Computed values

[RPBE//rev-vdW-DF2] MoOI3 adsorbate on the silicon-terminated (112) face of tetragonal-phase MoSi2 (remark: the same calculation in rev-vdW-DF2 missed its lab check; some starts fell apart, so it may be short-lived): adsorption energy (negative if bound) = -2.19 eV, formation energy (against Mo(s), HI(g), H2O(g) and H2(g)) = -3.16 eV
[r2SCAN-D4//ωB97X-D3(BJ)] gaseous SiMe3(OtBu), name: (tert-butoxy)trimethylsilane (remark: not checked against measurements): vertical ionization energy = 8.92 eV, adiabatic ionization energy = 8.65 eV
[LDA on r2SCAN+rVV10 geometries] Sn in place of Nb at the 180° domain wall on (11-20) in R3c LiNbO3, the Y wall, charge -1, defect at (0, 0, 0) of the non-polar parent's rhombohedral cell, one defect per 82 Å² of wall (remark: not checked against measurements): barrier for the same area of wall without the defect = 0.141 eV
[RPBE//rev-vdW-DF2] the reaction CH2C(O)CHC(CH)O* + O* → CH2C(O)CHC(C)O* + OH* on Mo(321) (remark: not checked against measurements): reaction energy (each species adsorbed separately) = 0.00 eV
[scalar-relativistic r2SCAN] pair of neutral N and Br atoms in vacuum, lowest-lying state found, unrestricted orbitals: net number of unpaired spins (1 Å apart) = 2, net number of unpaired spins (1.1 Å apart) = 2, net number of unpaired spins (1.2 Å apart) = 2, net number of unpaired spins (1.3 Å apart) = 2, net number of unpaired spins (1.4 Å apart) = 2, net number of unpaired spins (1.5 Å apart) = 2
[B2GP-PLYP-D3(BJ)//ωB97X-D3(BJ)] dissociative electron attachment to gas-phase OsOCl3 yielding OsOCl2⁻ + Cl (remark: not checked against measurements): thermochemical threshold energy at 0 K = 0.27 eV
[r2SCAN with half a core hole] amorphous In-Ga-Zn-O (In:Ga:Zn = 1:3:6), O atom (of a hydroxyl; neighbours Zn at 2.00 Å (which has 4 O), Zn at 2.12 Å (5 O), Zn at 2.19 Å (5 O); H at 0.990 Å; 0.99 Å from the defect) at interstitial H (charge +1; as a hydroxyl; nearest metals Zn at 2.4 Å, Zn at 2.5 Å, Zn at 2.6 Å, Zn at 2.8 Å and Zn at 2.9 Å), 1 eV broadening, energies calibrated against the measured ZnO peak (remark: not checked against measurements; a learned potential made the glass; includes a lasting rearrangement of the glass): peak cross-section of the O K-edge absorption (1st of 2 peaks) = 0.95 Mb, peak cross-section of the O K-edge absorption (2nd of 2 peaks) = 1.47 Mb
[r2SCAN with semicore states] amorphous InGaZnO4 of low density (5.24 g/cm³), In atom (bonded to 5 O at 2.11 to 2.29 Å), defect-free, quenched sample 1 (remark: such values missed their lab check, which had only other elements; a learned potential made the glass): quadrupole coupling C_Q of ¹¹⁵In = 401 MHz
[DFT (r2SCAN)] LaCu2Sn2 in P4/nmm, DFT-r2SCAN optimised crystal structure: product ρλ of resistivity and mean free path (constant mean free path, along a) = 15.0 ×10⁻¹⁶ Ω m², product ρλ of resistivity and mean free path (constant mean free path, along c) = 25.5 ×10⁻¹⁶ Ω m², product ρλ of resistivity and mean free path (constant mean free path, from the conductivity's mean over directions) = 17.3 ×10⁻¹⁶ Ω m²
[B3LYP-D4/C-PCM with no outer waters] [Te(HPO4)(OH)5]⁻ anion in water, octahedral, singlet, ligand bound by 1 phosphoryl O, protonated at phosphoryl O; ligand, in any protonation state: phosphate: O-H bond length of the most positive H = 0.975 Å, zero-point energy = 251.5 kJ/mol, coordination number of Te = 6
[r2SCAN ΔSCF] alpha-quartz germanium dioxide in P3121, V_O defect, charge 0, atom: Ge with 3 O at 1.77 to 1.78 Å and 1 Ge at 2.51 Å, 1.5 Å from the defect (remark: such values missed their lab check): core-level Ge 2p binding-energy shift (relative to the perfect crystal) = -0.31 eV, initial-state part of the Ge 2p shift (relative to the perfect crystal) = 0.16 eV, final-state (screening) part of the Ge 2p shift (relative to the perfect crystal) = -0.47 eV
[r2SCAN on r2SCAN+rVV10 geometries] hydroxylated (-111) surface of monoclinic HfO2 with 2.3 terminal and 2.3 bridging OH groups per nm², O atom (bonded to C, and to Hf of the surface) of intact adsorbed EtCOOH, areal coverage of 0.76 per square nanometer (remark: at best metastable, as a reacted form is lower): Bader charge of O (ground state) = -1.27 e, Bader charge of O (with the core hole, counting its charge) = -0.74 e, adsorbate's gain of Bader electrons with the core hole (which overstates the charge transfer) = 0.16
[RPBE//rev-vdW-DF2] ring fragment cyclo[CH(SiI3)CHCHCHCH] adsorbed on the Si-terminated NbSi2(10-12) facet (remark: the same calculation in rev-vdW-DF2 missed its lab check): adsorption energy (negative if bound) = 0.32 eV, formation energy (against HI(g), SiH4(g), CH4(g) and H2(g)) = 5.19 eV
[DFT (r2SCAN)] amorphous In-Ga-Zn-O (In:Ga:Zn = 2:1:2), O atom (bonded to 1 In, 1 Ga and 2 Zn; 3.79 Å from the defect) at interstitial H (charge -1; as a hydroxyl; nearest metals Zn at 2.4 Å, Ga at 2.5 Å, Ga at 2.6 Å, In at 2.8 Å and Ga at 2.8 Å) (remark: such values missed their lab check; a learned potential made the glass; the structure isn't a minimum in HSE06; it may ionize in a larger cell; metals trap two of the electrons, and in HSE06 such forms are almost never as stable as charge +1; includes a lasting rearrangement of the glass; the sign means little, as η is near 1): quadrupole coupling C_Q of ¹⁷O = -2.21 MHz, field-gradient asymmetry η = 0.96
[ωB97M-V/SMD//B3LYP-D4] the second intermediate in the aqueous cleavage of the Ge-O bond of GeF3-OSiH3 (a cluster model of SiGe's oxide) by OH⁻, 3 further explicit waters, etchant at 1 mol/L, associative path; at this point: adduct: Ge-O Wiberg bond order (bond to the leaving group) = 0.60, intrinsic atomic orbital charge on the central Ge = 1.80 e, intrinsic atomic orbital charge on the leaving O = -1.01 e
[scalar-relativistic CCSD(T)] pair of neutral Sc and Y atoms in vacuum, lowest-lying state found, measured from the free-atom dissociation limit (remark: not checked against measurements): interaction energy (1.5 Å apart) = 17.32 eV, interaction energy (1.6 Å apart) = 11.46 eV, interaction energy (1.8 Å apart) = 4.441 eV, interaction energy (2 Å apart) = 1.477 eV, interaction energy (2.2 Å apart) = 0.391 eV
[r2SCAN-D4/SMD//B3LYP-D4] Si–O bond cleavage in the low-k organosilicate cluster model Si(CH3)(OH)2–OSiH3 by HF with HCl in aqueous solution, 3 additional explicit water molecules, 1 M preassociated etchant, associative pathway (remark: this method missed its lab check): Gibbs energy barrier at 25 °C (largest rise from the reactants or any minimum reached first) = 59.4 kJ/mol, log10 of the Eyring rate per bond in s⁻¹ (25 °C, 1 mol/L of preassociated etchant) = 2.4
[scalar-relativistic r2SCAN] pair of neutral Ne and Al atoms in vacuum, lowest-energy state found, μ > 0 for Al(δ+) polarity (remark: the basis may hold a barely bound electron too tightly): dipole moment (0.125 Å apart) = -0.88 D
[harmonic transition-state theory on RPBE//rev-vdW-DF2] conversion of adsorbed CHC(CH)O and adsorbed oxygen into adsorbed CHC(C)O and adsorbed OH on Ru(10-15): log10 of the forward rate constant in s⁻¹ (200 °C, per site at unit coverages) = -4.3, log10 of the forward rate constant in s⁻¹ (300 °C, per site at unit coverages) = -1.2, log10 of the forward rate constant in s⁻¹ (400 °C, per site at unit coverages) = 0.9, log10 of the backward rate constant in s⁻¹ (300 °C, per site at unit coverages) = -0.7
[r2SCAN+rVV10] tetragonal (P42/nmc) HfO2:Al with Al at a cation-site fraction of 6.25% and compensating V_O at an O-site fraction of 1.56%, epitaxial constraint: polar phase (111), biaxial strain 0%, orientation of lowest energy for this phase, 1 SQS, Hf30Al2O63 (remark: the tetragonal cell is distorted, and is tetragonal only on average): mean Bader charge of Al = 2.58 e, mean Bader charge of Hf = 2.73 e, mean Bader charge of O = -1.38 e
[ωB97M-V//ωB97X-D3(BJ)] gas-phase ion-pair formation e⁻ + MgEt(NH2) → Mg(NH2)⁻ + C2H5⁺ + e⁻ (remark: not checked against measurements): thermochemical threshold energy at 0 K = 9.43 eV
[scalar-relativistic r2SCAN] pair of neutral O and Ar atoms in vacuum, lowest-lying state found, measured from the free-atom dissociation limit (remark: not checked against measurements): interaction energy (2.4 Å apart) = 0.126 eV, interaction energy (2.6 Å apart) = 0.033 eV, interaction energy (2.8 Å apart) = -0.002 eV
[r2SCAN+rVV10 + transition-state theory with a kT/h prefactor] C dangling bond (backed by three Si, a C adatom over a second-layer C) near the interface of SiO2 on the polar faces of 4H-SiC, 0.5 Å into the amorphous SiO2 from interface 1, the Si face, (0001), of 4H-SiC against SiO2, total charge 0, reaction: C• + H2 → C-H + H (remark: one path at one site in one model; the released atom ends up bonded, not free; the same calculation in HSE06 missed its lab check): log10 of the zero-point-corrected forward rate per second (at 125 °C) = 7.0, log10 of the zero-point-corrected forward rate per second (at 400 °C) = 9.6, log10 of the zero-point-corrected reverse rate per second (at 125 °C) = -18.2, log10 of the zero-point-corrected reverse rate per second (at 400 °C) = -5.3
[hybrid DFT (HSE06)] anatase TiO2 in I41/amd, Br on O's site: distance from the Br atom to its nearest neighbour, O (charge +7) = 1.71 Å, displacement of the Br atom from the lattice site (charge +7) = 2.27 Å, distance from the Br atom to its nearest neighbour, O (charge +5) = 1.75 Å, displacement of the Br atom from the lattice site (charge +5) = 1.84 Å, distance from the Br atom to its nearest neighbour, O (charge +3) = 1.98 Å, displacement of the Br atom from the lattice site (charge +3) = 1.60 Å
[r2SCAN-D4//ωB97X-D3(BJ)] the reactant complex of the gas-phase ligand exchange WF6 + AlCl3 → WClF5 + AlCl2F, singlet (remark: not checked against measurements): enthalpy at 298 K relative to the separated reactants = -38.6 kJ/mol
[r2SCAN on r2SCAN+rVV10 geometries] a-Y2Si2O7, reaction Si-O + H2O → Si-OH + H-O of one molecule with one Si-O bond, for cleavage of an individual 1.62 Å Si–O bond chosen for a low-lying transition state, target Si bearing 4 O, departing O shared by 1 Si and 2 Y at 94° and 126° to that bond (remark: not checked against measurements; a learned potential made the glass; other bonds change too; the search is unsure in glasses with a metal): energy of the molecule beside the bond before it reacts (relative to the free gas and the empty glass) = -0.87 eV
[r2SCAN on r2SCAN+rVV10 geometries] β-Si3N4(0001) surface with 6.0 NH2 and 6.0 NH groups per nm², N atom (in C4H12NSi; bonded to 2 C and Si) of the adsorbed product of the step N-H* + SiH2(NEt2)2 → N-SiH2(NEt2)* + HNEt2, areal coverage of 0.67 per square nanometer (remark: the product may have lower forms): Bader charge of N (ground state) = -1.54 e, Bader charge of N (with the core hole, counting its charge) = -1.33 e, adsorbate's gain of Bader electrons with the core hole (which overstates the charge transfer) = 0.12
[ωB97M-V//ωB97X-D3(BJ)] gaseous Ga(CH2Ph)Cl, name: (benzyl)chlorogallium (remark: not checked against measurements): adiabatic ionization energy = 6.78 eV
[DFT (r2SCAN)] AlN (aluminum nitride) in P63mc, ordered substitutional alloy with Y occupying 1/4 of the Al sites, wurtzite phase, neutral Al3YN4 cell with P3m1 symmetry, Y ordered in complete (0001) layers, under uniaxial tensile stress along [0001]: distance between the Y-N neighbours that the load stretches most (at 0% tensile strain) = 2.356 Å, distance between the Y-N neighbours that the load stretches most (at 1% tensile strain) = 2.368 Å, distance between the Y-N neighbours that the load stretches most (at 2.5% tensile strain) = 2.390 Å, distance between the Y-N neighbours that the load stretches most (at 5% tensile strain) = 2.437 Å, distance between the Y-N neighbours that the load stretches most (at 7.5% tensile strain) = 2.498 Å, distance between the Y-N neighbours that the load stretches most (at 10% tensile strain) = 2.582 Å
[DFT (r2SCAN)] amorphous Ga2O3, O atom (bonded to 3 Ga; 2.77 Å from the defect) at interstitial H (charge -1; as H on metal; nearest metals Ga at 1.5 Å, Ga at 3.0 Å, Ga at 3.1 Å, Ga at 3.1 Å and Ga at 3.2 Å) (remark: not checked against measurements; a learned potential made the glass; usually not the lowest form at this charge; without the cell's charged background, about 0.2 eV higher per unit of positive charge; with the core hole its sign may differ): initial-state O 1s binding-energy shift (relative to its element's mean in the defect-free film) = 0.21 eV, initial-state O 1s binding-energy shift (relative to the same atom without the defect) = -0.11 eV
[PBEsol ΔSCF on r2SCAN+rVV10 geometries] hydroxylated α-Al2O3(0001), with 15.3 bridging OH per nm², surface O atom (bonded to Al, and to Si of the adsorbate; 0.5 Å above the adsorbate-free surface's top heavy atom) beside intact adsorbed Si2Cl6, coverage 0.73 per nm² (remark: its lab check passed, but had no case like this; partly dissociated, with a bond stretched by over 18%; a bond of the surface opens): core-level O 1s binding energy (from the vacuum level of the adsorbate-free surface, calibrated to one measured line) = 534.78 eV, core-level O 1s binding-energy shift (relative to the substrate's own line) = 0.43 eV
[r2SCAN+rVV10] bilayer of GaSe-type Ga2SSe (Se-Ga-Ga-S from the bottom) on H-MoTe2 in AbA CbbC stacking, bottom-up stacking notation, uppercase anions, strained into a commensurate 1×1 cell (remark: not checked against measurements): valence band maximum relative to the vacuum above (at K) = -5.312 eV, share of the valence band maximum on layer 1 from the bottom = 100 %, share of the valence band maximum on layer 2 from the bottom = 0.00 %, conduction band minimum relative to the vacuum above (at K) = -4.280 eV, share of the conduction band minimum on layer 1 from the bottom = 100 %, share of the conduction band minimum on layer 2 from the bottom = 0.00 %